Computed values

r²SCAN run on CuGeAsS [R3m] finished: r2SCAN BTE mean free path Λ50 at 50% thermal conductivity accumulation at 300 K = 180.6 nm, four-phonon scattering rate of heat-carrying phonons normalized to their total rate at 300 K (Boltzmann equation, r2SCAN functional) = 13.9 %
r2SCAN+rVV10 run on cadmium indium tin arsenide CdIn2SnAs4 [I-42m] finished: r2SCAN BTE mean free path Λ50 at 50% thermal conductivity accumulation at 300 K = 306.7 nm, four-phonon scattering rate of heat-carrying phonons normalized to their total rate at 300 K (Boltzmann equation, r2SCAN functional) = 24.1 %
r2SCAN+rVV10 run on ScGeTe4 [Cmc21] finished: r2SCAN BTE mean free path Λ50 at 50% thermal conductivity accumulation at 300 K = 18.3 nm, four-phonon scattering rate of heat-carrying phonons normalized to their total rate at 300 K (Boltzmann equation, r2SCAN functional) = 9.8 %
r2SCAN+rVV10 run on HfGeO3 [R-3] finished: r2SCAN BTE mean free path Λ50 at 50% thermal conductivity accumulation at 300 K = 131.5 nm, isotopically pure average lattice thermal conductivity at 300 K (r2SCAN, BTE) = 8.76 W/m-K, four-phonon scattering rate of heat-carrying phonons normalized to their total rate at 300 K (Boltzmann equation, r2SCAN functional) = 6.7 %
r²SCAN run on BaBe2(BO3)2 [Fddd] finished: r2SCAN BTE mean free path Λ50 at 50% thermal conductivity accumulation at 300 K = 8.5 nm, isotopically pure average lattice thermal conductivity at 300 K (r2SCAN, BTE) = 4.41 W/m-K, four-phonon scattering rate of heat-carrying phonons normalized to their total rate at 300 K (Boltzmann equation, r2SCAN functional) = 13.9 %
r2SCAN+rVV10 run on yttrium tin selenide Y2SnSe [I41/amd] finished: r2SCAN BTE mean free path Λ50 at 50% thermal conductivity accumulation at 300 K = 40.9 nm, four-phonon scattering rate of heat-carrying phonons normalized to their total rate at 300 K (Boltzmann equation, r2SCAN functional) = 13.8 %
r2SCAN+rVV10 run on aluminum arsenite (AlAsO3) [R-3] finished: r2SCAN BTE mean free path Λ50 at 50% thermal conductivity accumulation at 300 K = 164.5 nm, isotopically pure average lattice thermal conductivity at 300 K (r2SCAN, BTE) = 37.90 W/m-K, four-phonon scattering rate of heat-carrying phonons normalized to their total rate at 300 K (Boltzmann equation, r2SCAN functional) = 1.9 %
r²SCAN run on SrCaYRuO6 [Pc] finished: r2SCAN BTE mean free path Λ50 at 50% thermal conductivity accumulation at 300 K = 30.3 nm, four-phonon scattering rate of heat-carrying phonons normalized to their total rate at 300 K (Boltzmann equation, r2SCAN functional) = 12.0 %
r2SCAN+rVV10 run on Si8Te7S [R3m] finished: r2SCAN BTE mean free path Λ50 at 50% thermal conductivity accumulation at 300 K = 27.9 nm, four-phonon scattering rate of heat-carrying phonons normalized to their total rate at 300 K (Boltzmann equation, r2SCAN functional) = 5.8 %
r²SCAN run on yttrium indium nitride Y7In3N2 [Cmmm] finished: r2SCAN BTE mean free path Λ50 at 50% thermal conductivity accumulation at 300 K = 20.3 nm, four-phonon scattering rate of heat-carrying phonons normalized to their total rate at 300 K (Boltzmann equation, r2SCAN functional) = 10.1 %
r2SCAN+rVV10 run on PbS2 [R-3m] finished: r2SCAN BTE mean free path Λ50 at 50% thermal conductivity accumulation at 300 K = 21.6 nm, isotopically pure average lattice thermal conductivity at 300 K (r2SCAN, BTE) = 3.79 W/m-K, four-phonon scattering rate of heat-carrying phonons normalized to their total rate at 300 K (Boltzmann equation, r2SCAN functional) = 6.0 %, increase in lattice thermal conductivity on isotopic purification at 300 K (dispersion-corrected r2SCAN) = 0.2 %
r²SCAN run on lithium manganese oxide Li2Mn3O7 [P-1] finished: r2SCAN BTE mean free path Λ50 at 50% thermal conductivity accumulation at 300 K = 68.4 nm, four-phonon scattering rate of heat-carrying phonons normalized to their total rate at 300 K (Boltzmann equation, r2SCAN functional) = 5.1 %